[r²SCAN+rVV10] clean InP(110), neutral Be atom on In's site, 1.47 nm² cell (remark: this method missed its lab check; may include the trapping of the dopant's carrier): segregation energy from the sixth atomic layer to the top atomic layer (negative if favourable) = -0.19 eV, segregation energy from the sixth atomic layer to the second atomic layer (negative if favourable) = -0.13 eV, segregation energy from the sixth atomic layer to the third atomic layer (negative if favourable) = -0.04 eV, segregation energy from the sixth atomic layer to the fourth atomic layer (negative if favourable) = -0.03 eV
[ωB97M-V//r²SCAN+rVV10] unpassivated clean InAs(110) surface, neutral N atom on As's site, 1.57 nm² slab cell (remark: r2SCAN+rVV10 missed its lab check): segregation energy from the sixth atomic layer to the top atomic layer (negative if favourable) = 0.04 eV, segregation energy from the sixth atomic layer to the second atomic layer (negative if favourable) = -0.24 eV, segregation energy from the sixth atomic layer to the third atomic layer (negative if favourable) = 0.11 eV, segregation energy from the sixth atomic layer to the fourth atomic layer (negative if favourable) = -0.03 eV
[HSE06-D3(BJ)//r²SCAN+rVV10] clean GaSb(110), neutral Sn atom on Ga's site, 1.58 nm² cell (remark: r2SCAN+rVV10 missed its lab check; its electronic state is in doubt): segregation energy from the sixth atomic layer to the top atomic layer (negative if favourable) = -1.03 eV, segregation energy from the sixth atomic layer to the second atomic layer (negative if favourable) = -0.40 eV, segregation energy from the sixth atomic layer to the third atomic layer (negative if favourable) = -0.30 eV, segregation energy from the sixth atomic layer to the fourth atomic layer (negative if favourable) = -0.19 eV
[HSE06-D3(BJ)//r²SCAN+rVV10] unpassivated clean InP(110) surface, neutral Cd atom on In's site, 1.47 nm² slab cell (remark: r2SCAN+rVV10 missed its lab check; its electronic state is in doubt): segregation energy from the sixth atomic layer to the top atomic layer (negative if favourable) = -0.57 eV, segregation energy from the sixth atomic layer to the second atomic layer (negative if favourable) = -0.04 eV, segregation energy from the sixth atomic layer to the third atomic layer (negative if favourable) = -0.06 eV, segregation energy from the sixth atomic layer to the fourth atomic layer (negative if favourable) = -0.02 eV